Simulation summary

PBEsol gives La2SbSe (Fd-3m) an energy of formation of -1.64 eV per atom. RPA@r²SCAN gives CsRbPdH$_4$ (I$\bar{4}$m2) an energy of formation of -0.29 eV per atom. LDA predicts that CuZnTe2 (P3m1) (remark: doubtful: it includes the strain energy of another functional's geometry) has an energy of formation of -0.13 eV per atom. PBEsol predicts that MnFePt2Ni4 (Pmm2) has an energy of formation of -0.15 eV per atom. r2SCAN gives TaW$_7$ (I4/mmm) an energy of formation of -0.06 eV per atom. mBEEF gives NaAlSe$_2$ (I$\bar{4}$2d) (remark: doubtful: it relaxed to a cell whose proportions differ from the given one's by over 8%) an energy of formation of -1.21 eV per atom. SevenNet-l3i5 (machine-learned potential) predicts that AuSnSb (P3m1) has an energy of formation of -0.09 eV per atom. PBEsol predicts that BaLa$_2$PbO$_6$ (R$\bar{3}$) has an energy of formation of -2.55 eV per atom. MACE-MPA-0 (machine-learned potential) predicts that La$_2$Sc$_4$As$_2$S (Cm) has an energy of formation of -1.01 eV per atom. r2SCAN gives Cu$_2$Ni$_2$TeO$_6$ (C2/m) an energy of formation of -0.86 eV per atom. PET-MAD-S 1.6 (machine-learned potential) gives SrCa$_3$Ir$_2$Ag$_2$N$_2$ (Pmma) an energy of formation of -0.58 eV per atom. PBEsol predicts that NbRu$_4$Al$_3$ (Cmmm) has an energy of formation of -0.65 eV per atom. LDA gives Sc$_3$IrZn$_2$ (P4/mmm) an energy of formation of -0.61 eV per atom. HSE06 predicts that V$_2$CSn (Ama2) (remark: doubtful: it includes the strain energy of another functional's geometry) has an energy of formation of 0.55 eV per atom. r2SCAN gives NbMo2Si3C6 (P3m1) an energy of formation of 0.01 eV per atom. TM predicts that Au$_2$NiSn (P4/mmm) has an energy of formation of 0.02 eV per atom.